Calculated properties

crystal  space group  case  method  remark  result
hexagonal TiB2  -  Re-on-Ti substitution, 1 in 8  HSEsol  -  density of states within about 0.4 eV of the Fermi level 0.195 states/eV per atom
CsBr2  I4/mmm  (110) surface, 3.4 Å film  r²SCAN  -  surface energy 0.10 J/m2
LaGaAl3  I4mm  -  PET-OMAD-S (machine-learned potential)  -  energy of formation -0.34 eV/atom
(10-10) MnFeSi surface  P-62m  10.9 Å film  HSE  doubtful: it includes the strain energy of another functional's geometry  surface energy 1.93 J/m2
ZnIn2S2Se2  P1  As-on-Se substitution (site 2 of 2), 1 in 10  r²SCAN  -  substitution energy 1.80 eV
Ti2C  I4_1/amd  Cu-on-Ti substitution, 1 in 16  HSE  doubtful: it includes the strain energy of another functional's geometry  substitution energy 3.22 eV
(101) Hf5CuZn4 surface  P4/mmm  9.5 Å film  r²SCAN  -  surface energy 2.15 J/m2
Mg3Y3Ir2Zn  P31m  -  HSE  -  density of states within about 0.4 eV of the Fermi level 0.527 states/eV per atom
(100) BaIr2As2 surface  I4/mmm  6.1 Å film  optB88-vdW  -  work function 3.47 eV
Nb5Co5RuPt  Imm2  -  HSE  doubtful: it includes the strain energy of another functional's geometry  energy of formation -0.28 eV/atom
BaPdNiGa  R3m  In-on-Pd substitution, 1 in 8  r²SCAN  -  density of states within about 0.4 eV of the Fermi level 0.550 states/eV per atom
MoReS3Se  P2/m  freestanding sheet, 2 layers  rVV10  -  cleavage energy 0.53 J/m2